Computed values

compound	space group	system	functional	result
wurtzite indium antimonide	P6_3mc, hexagonal	+1.5% [0001] uniaxial strain, lateral dimensions fixed	r²SCAN+D4+SOC	energy relative to the unstrained cell 2.170 meV/atom; uniaxial stress, positive in tension 1.314 GPa
ordered Sc0.25Al0.75N	Amm2, orthorhombic	-2.4% [010] uniaxial strain, lateral dimensions fixed	GGA-PBEsol	energy relative to the unstrained cell 6.995 meV/atom; uniaxial stress, positive in tension -8.165 GPa
TaMoAs2	Imm2, orthorhombic	+2% (100) biaxial strain, out-of-plane dimension fixed	PET-OMAD-S (machine-learned potential)	energy relative to the unstrained cell 15.35 meV/atom; mean in-plane stress, positive in tension 7.113 GPa
2H-silver aluminate	-	ε_biax = +2% in the (0001) plane	GGA-PBEsol	energy relative to the unstrained cell 8.987 meV/atom; mean in-plane stress, positive in tension 6.642 GPa
SnPtS4	P-3m1	+4.5% uniaxial strain along [1-100]	r²SCAN+D3(BJ)	energy relative to the unstrained cell 18.55 meV/atom; uniaxial stress, positive in tension 6.395 GPa
CaMnSi2O6	R-3	-3% uniaxial strain along [11-20]	SevenNet-l3i5 (machine-learned potential)	energy relative to the unstrained cell 3.995 meV/atom; uniaxial stress, positive in tension -3.155 GPa
body-centered cubic tantalum	-	-1% axial strain in the [001] direction	EAM (force field)	energy relative to the unstrained cell 0.766 meV/atom; uniaxial stress, positive in tension -1.325 GPa
LaBi2O4Br	P4/mmm, tetragonal	+1.6% [100] uniaxial strain, lateral dimensions fixed	vdW-DF3-opt1	energy relative to the unstrained cell 2.187 meV/atom; uniaxial stress, positive in tension 2.420 GPa
boron nitride	F-43m, cubic	+1.2% axial strain in the [001] direction	AM05	energy relative to the unstrained cell 1.826 meV/atom; uniaxial stress, positive in tension 8.705 GPa
tetragonal lead titanate	-	+0.75% axial strain in the [110] direction	SevenNet-l3i5+D3(BJ) (machine-learned potential)	energy relative to the unstrained cell 0.337 meV/atom; uniaxial stress, positive in tension 1.137 GPa
Ta3In	P4/mmm, tetragonal	+2.4% [001] uniaxial strain, lateral dimensions fixed	PET-OMAD-S (machine-learned potential)	energy relative to the unstrained cell 6.881 meV/atom; uniaxial stress, positive in tension 4.739 GPa
Ga2Al3As3Sb2	Imm2, orthorhombic	ε_biax = +3% in the (001) plane	r²SCAN	energy relative to the unstrained cell 14.02 meV/atom; mean in-plane stress, positive in tension 2.856 GPa
GaAlN2	Pmmn	+3% shear strain between [010] and [001]	PET-OMAD-S (machine-learned potential)	energy relative to the unstrained cell 5.947 meV/atom; shear stress 7.208 GPa
rhombohedral graphite (carbon)	-	strained +1.12% in shear between [1-100] and [11-20]	GFN1-xTB (tight binding)	energy relative to the unstrained cell 1.393 meV/atom; shear stress 4.666 GPa
α-quartz SiO2	P3221	+6.75% shear strain between [1-100] and [0001]	non-SCC DFTB (tight binding)	energy relative to the unstrained cell 9.127 meV/atom; shear stress 3.589 GPa
Sr4GeTeI2	P2/m	-3% uniaxial strain along [100]	rev-vdW-DF2	energy relative to the unstrained cell 4.131 meV/atom; uniaxial stress, positive in tension -1.129 GPa